First-principles data

[r²SCAN] ScAg6Zn8 (R-3, rhombohedral): Sc-3d N(E_F) per eV per Sc atom = 0.96, Ag-4d N(E_F) per eV per Ag atom = 0.034, Zn-3d N(E_F) per eV per Zn atom = 0.005
[r²SCAN] SrNi2P2 (P4/nmm, tetragonal): R(450 nm) = 30 %, R(550 nm) = 40 %, R(633 nm) = 53 %, R(650 nm) = 54 %